Calculated properties

Formula & Symmetry & Case & Method & Remark & Result \\
\hline
SiH3(NMe2) adsorbed on AlN(10-10), with one NH2 on each top Al and one H on each top N & - & molecular adsorbate, areal density 1.08 nm⁻² & ωB97M-V//r2SCAN+rVV10 & not checked against measurements & ΔE$_{ads}$ (negative means binding) -0.49 eV \\
diffusion of the Si vacancy along the coincidence interface of tetragonal MoSi2(110) with Ta-terminated WC-type TaN(0001) & - & matched at 4:9 surface cells, rotated by 0.1°, TaN strained by 2.8% and 2.5% & r²SCAN & this method missed its lab check; an idealized interface & migration barrier in the easiest direction minus the bulk's, plus the segregation energy -0.77 eV \\
rutile GeO2 & P42/mnm & Cu on Ge's site, net spin 4 μB at charge +1 and 3 μB at charge 0 & HISS & - & mass-weighted lattice relaxation ΔQ between the +1 and 0 charge states 2.39 amu^½ Å; largest single-atom relaxation between charge states +1 and 0 0.20 angstrom \\
o-HfO$_2$ & Pca2$_1$ & $\mathrm{Zr_{Hf}}$–$\mathrm{Ta_{Hf}}$ center, charge 0, spin 1/2, about C1 symmetry, nucleus: O with 3 Hf at 2.12 to 2.24 Å and 1 Ta at 2.13 Å, 2.13 Å from the atom with the most spin & DD-PBE0 on HSE06 geometries & the electron may be partly the host's own & isotropic part of the ¹⁷O hyperfine tensor 0.97 MHz; axial component of the ¹⁷O hyperfine tensor, (A∥ − A$_{iso}$)/2 -4.44 MHz; ¹⁷O quadrupolar coupling constant C$_Q$ -1.85 MHz; Voronoi spin population of the atom 0.041 electrons \\
amorphous oxide with a metal composition of In:Ga:Zn = 1:3:6 & - & O atom (bonded to 1 In, 1 Ga and 2 Zn; 3.70 Å from the defect) at an O vacancy (charge 0; the missing O was bonded to 1 Ga and 3 Zn; nearest metals Zn at 1.7 Å, Zn at 1.7 Å, Zn at 1.9 Å, Ga at 2.1 Å and Ga at 3.3 Å) & HSE06 on r2SCAN geometries & such values missed their lab check; a learned potential made the glass & ¹⁷O quadrupolar coupling constant C_Q 3.19 MHz \\
gas-phase ligand exchange GeH4 + Al(N(CH3)2)3 → GeH3N(CH3)2 + AlH(N(CH3)2)2 & - & - & ωB97M-V//ωB97X-D3(BJ) & not checked against measurements; the saddle lies below the separated products & enthalpy of the singlet transition state relative to the separated reactants at 298 K 51.3 kJ mol⁻¹ \\
electron-attachment-induced cleavage of vapor-phase WCl$_5$(OH) into neutral WCl$_4$(OH) and the atomic chlorine anion & - & - & CCSD(T)//ωB97X-D3(BJ) & not checked against measurements; some of this molecule's thresholds have a large triples correction & thermochemical threshold E$_{th}$(0 K) -1.45 eV \\
a-InZnO (In:Zn = 1:2) & - & O atom (bonded to 1 In and 3 Zn; 2.63 Å from the defect) at interstitial H (charge +1; as a hydroxyl; nearest metals Zn at 2.4 Å, Zn at 2.5 Å, Zn at 2.6 Å, Zn at 2.7 Å and In at 2.7 Å) & r²SCAN & such values missed their lab check; a learned potential made the glass & ¹⁷O quadrupolar coupling constant C_Q 5.02 MHz; EFG tensor asymmetry 0.32 \\
otherwise H-covered Ge(110) & - & band of the bend of GeH bonded to three Ge (4 modes per cell) beside the reacting site before the step B2H6(g) → BH3* + BH3(g) (at two bonded surface atoms (bare Ge and bare Ge)), 1.4 nm² cell & GGA-PBEsol & not checked against measurements & infrared intensity per cell for polarization perpendicular to the surface 1.6 km/mol \\
quartz (SiO$_2$) & P3$_2$21 & $\mathrm{S_{O}}$–$\mathrm{Hf_{Si}}$ center, charge +3, spin 1/2, about C1 symmetry, nucleus: O with 2 Si at 1.59 to 1.64 Å, 3.01 Å from the atom with the most spin & HSE & - & spin-up minus spin-down p occupation in the atom's PAW sphere 0.007 electrons \\
β-Si3N4(0001) with 6.0 NH2 and 6.0 NH per nm² & - & band of the N-H stretch of weakly hydrogen-bonded NH bonded to Hf and Si (one mode per cell) at the reacting site before the step N-Hf(NH2)(NMe2)2* + NH3 → N-Hf(NH2)2(NMe2)* + HNMe2 (earlier: Hf(NMe2)4 binds at N-H and loses NMe2 as HNMe2, then NH3 replaces the grafted group's NMe2 with NH2, releasing HNMe2), 1.5 nm² cell & r2SCAN+rVV10 & such values missed their lab check in r2SCAN+rVV10; rough for a hydrogen-bonded group & anharmonic vibrational frequency in the Morse approximation 3370 cm^-1 \\
subsurface interstitial B under the Mo(100) surface & - & 1.3 B atoms/nm², most stable site 2.15 to 4.3 Å deep & BEEF-vdW on rescaled rev-vdW-DF2 geometries & the same calculation in rev-vdW-DF2 missed its lab check on pure metals & incorporation energy of B with μ_B = E(BH$_3$) − 3/2 E(H$_2$) (gas-phase molecules, negative when exothermic) 0.39 eV; energy difference ΔE with respect to B at the surface adsorption site 2.50 eV \\